DFT results

Task: estimate the r2SCAN+rVV10//rev-vdW-DF2 result for MoO2(HBr)(NH2) adsorbed on Mo/N-terminated β-Mo2N(001) (remark: the same calculation in rev-vdW-DF2 missed its lab check; some starts fell apart, so it may be short-lived).
Answer: ΔE_f (vs. Mo(s), HBr(g), NH3(g), H2O(g), H2(g)) -3.73 eV

Task: estimate the optB88-vdW//rev-vdW-DF2 result for Ti(C2H4)I3 adsorbed on Al-terminated γ-TiAl(110) (remark: the same calculation in rev-vdW-DF2 missed its lab check; some starts fell apart, so it may be short-lived).
Answer: formation energy relative to Ti(s), CH4(g), HI(g) and H2(g) -3.99 eV

Q: What does r2SCAN give for one N atom replacing one O atom in amorphous In-Zn oxide (In:Zn atomic ratio 2:1) (site-averaged, Fermi level at the conduction band minimum (n-type limit), ½N2 and ½O2 references) (remark: a learned potential made the glass; not checked against measurements, and a related check on crystals missed)?
A: The E_f (q = +1) is 4.77 eV and the E_f (q = -1) is 4.59 eV.

Task: estimate the RPBE//rev-vdW-DF2 result for Al(EtCp)I adsorbed on Al/Ir-terminated IrAl(110) (remark: the same calculation in rev-vdW-DF2 missed its lab check; some starts fell apart, so it may be short-lived).
Answer: formation energy relative to Al(s), CH4(g), HI(g) and H2(g) 5.54 eV

Q: What does RPBE//rev-vdW-DF2 give for CH3C(O)CC(CH2)O/Ir(211) (remark: the same calculation in rev-vdW-DF2 missed its lab check)?
A: The energy of formation from CH4(g), H2O(g) and H2(g) is 6.72 eV.

Task: estimate the DD-PBE0 result for F on O's site in amorphous In-Ga oxide (In:Ga = 1:2) (at an O site originally bonded to Ga at 1.78 Å, In at 2.05 Å, In at 2.12 Å, Fermi level at the conduction band minimum, against ½F2 and ½O2) (remark: a learned potential made the glass; not checked against measurements; one site in one model; includes a lasting rearrangement of the glass).
Answer: E_f (q = -1) -0.42 eV

Task: estimate the HSE06 result for a near-interface carbon interstitial in SiO2/4H-SiC(1-100) (1.1 Å into the amorphous SiO2 from interface 1, bonded to 1 C + 1 O at charge +2, bonded to 1 O + 2 Si at charge -2, Fermi level at the VBM of 4H-SiC, against graphite) (remark: one site in one model; includes a wider rearrangement of the stack; the defect moves or rebonds away from this site; not checked against measurements).
Answer: E_f (q = +2) 1.36 eV and E_f (q = -2) 9.98 eV

Task: estimate the r2SCAN result for the oxygen vacancy near the interface between Al2O3 and As-terminated In0.5Ga0.5As(001) (3.6 Å into the amorphous Al2O3 from interface 1, the upper As-terminated (001) face of In0.5Ga0.5As against Al2O3, at a site bonded to 3 Al, Fermi level at the VBM of In0.5Ga0.5As, against O2 molecules) (remark: one site in one model; not checked against measurements).
Answer: E_f (q = 0) 6.87 eV

Q: What does DD-PBE0 give for F interstitial defect in amorphous InGaZnO4 (site of a twofold-coordinated fluoride anion at charge -1, F–In distances of 2.10 and 2.23 Å, Fermi energy at the conduction band edge, with respect to ½F2) (remark: a learned potential made the glass; not checked against measurements; one site in one model)?
A: The E_f (q = -1) is -3.57 eV.

Task: estimate the HISS result for O at an interstitial site in amorphous In-Ga oxide (In:Ga = 1:5 at. ratio) (E_F = E_c, μ = ½E(O2), O_a–O_b peroxo species when q = 0, r(O_a–Ga) = 1.91, 2.07 Å, r(O_b–Ga) = 1.98, 2.29 Å) (remark: a learned potential made the glass; not checked against measurements, and a related check on crystals missed; a single hole may be bound too weakly; one site in one model).
Answer: E_f (q = -1) -0.12 eV

Task: estimate the r2SCAN+rVV10//rev-vdW-DF2 result for PH2 surface species on a Mo5Si3(110) slab with silicon termination (remark: the same calculation in rev-vdW-DF2 missed its lab check).
Answer: formation energy relative to PH3(g) and H2(g) -1.94 eV

Q: What does optB88-vdW//rev-vdW-DF2 give for ZrCl adsorbed on Si-terminated ZrSi2(021) (axes c < a < b) (remark: the same calculation in rev-vdW-DF2 missed its lab check)?
A: The E_f [reference phases: Zr(s), HCl(g), H2(g)] is -2.78 eV.

Q: What does HSE06 (relaxed in HSE06) give for a molecule of O2 occupying an interstice of the amorphous Ga2O3 network (site next to a void, relaxing at q = 0 to triplet O2 with no O–metal bonds, Fermi level at the CBM, referenced to gas-phase O2) (remark: a learned potential made the glass; not checked against measurements, and a related check on crystals missed; without dispersion; one site in one model)?
A: The E_f (q = 0) is 0.61 eV, the E_f (q = -1) is -0.50 eV and the E_f (q = -2) is -1.28 eV.

Q: What does r2SCAN give for one absorbed water molecule (undissociated or split into a hydroxyl pair) in an amorphous oxide with cation ratio In:Ga:Zn = 1:4:1 (at a site beside a void where it rests at charge 0 as two hydroxyls, with O bonded to Ga at 2.01 Å, In at 2.11 Å, and O bonded to Ga at 1.93 Å, In at 2.33 Å, Fermi level at the conduction band minimum, against water vapour) (remark: a learned potential made the glass; not checked against measurements, and a related check on crystals missed; without dispersion; one site in one model)?
A: The E_f (q = 0) is -0.73 eV.

Task: estimate the RPBE//rev-vdW-DF2 result for single-atom Si adsorbate on the W(110) facet (remark: the same calculation in rev-vdW-DF2 missed its lab check).
Answer: formation energy relative to SiH4(g) and H2(g) -1.03 eV

Task: estimate the HSE06 result for interstitial H near the Al2O3/GaN(0001) interface (5.1 Å into the amorphous Al2O3 from interface 1, the Ga face, (0001), of GaN against Al2O3, bonded to 1 O at charge +1, bonded to 1 Al at charge -1, Fermi level at the VBM of GaN, against H2 molecules) (remark: one site in one model; includes a wider rearrangement of the stack; not checked against measurements).
Answer: E_f (q = +1) -2.78 eV

Task: estimate the RPBE//rev-vdW-DF2 result for RhO(EtCp) adsorbed on Rh(111) (remark: the same calculation in rev-vdW-DF2 missed its lab check).
Answer: formation energy relative to Rh(s), CH4(g), H2O(g) and H2(g) 8.72 eV

Q: What does rev-vdW-DF2 give for a SiH3SiH2 surface species on the silicon termination of C54-TiSi2(111) with N(CH3)2 preadsorbed at an areal density of 3.7 nm⁻² (A = 1.36 nm²) (remark: this method missed its lab check on clean surfaces)?
A: The formation energy relative to SiH4(g) and H2(g) is -0.15 eV and the E_ads − E_ads(clean surface), positive if weaker is 0.38 eV.

Task: estimate the HISS result for an O vacancy near the interface of amorphous HfO2 on amorphous InGaZnO4 (6.3 Å into the amorphous InGaZnO4 from interface 1, at a site bonded to 2 Ga + 1 In, Fermi level at the VBM of amorphous InGaZnO4, against O2 molecules) (remark: one site in one model; not converged with the cell's size; not checked against measurements).
Answer: E_f (q = +1) 1.76 eV

Task: estimate the r2SCAN+rVV10//rev-vdW-DF2 result for Cu(CH3C(CH2)CH3) adsorbed on Al-terminated θ-CuAl2(001) (remark: the same calculation in rev-vdW-DF2 missed its lab check).
Answer: E_f [reference phases: Cu(s), CH4(g), H2(g)] 3.04 eV

Task: estimate the RPBE//rev-vdW-DF2 result for the CCCH(O)CHCH ring adsorbed on Ru(10-15) (remark: the same calculation in rev-vdW-DF2 missed its lab check).
Answer: energy of formation from H2O(g), CH4(g) and H2(g) 7.34 eV

Task: estimate the RPBE//rev-vdW-DF2 result for AlFI on the mixed aluminum/cobalt-terminated CoAl (110) surface (remark: the same calculation in rev-vdW-DF2 missed its lab check; a bond is so stretched that an adsorbate may be little more than its pieces; some starts fell apart, so it may be short-lived).
Answer: formation energy relative to Al(s), HF(g), HI(g) and H2(g) -3.97 eV

Q: What does HISS give for V_O near the a-SiO2/a-InGaZnO4 interface, model 2 (a-InGaZnO4 side, 5.2 Å from interface 1, local coordination 1 Ga + 1 In + 2 Zn, Fermi level at the valence band maximum of a-InGaZnO4, O2 molecule reference) (remark: one site in one model; not checked against measurements)?
A: The E_f (q = 0) is 3.91 eV.

Q: What does optB88-vdW//rev-vdW-DF2 give for adsorbed CH2CHCH2 on Mo(110) with preadsorbed O at 10.7 atoms/nm² (A = 1.12 nm²) (remark: the same calculation in rev-vdW-DF2 missed its lab check on clean surfaces; the layer rearranges into a higher form than its reference, and a lower one may exist; the layer has a lower arrangement that the search missed)?
A: The formation energy relative to CH4(g) and H2(g) is 1.90 eV and the E_ads − E_ads(clean surface), positive if weaker is 0.66 eV.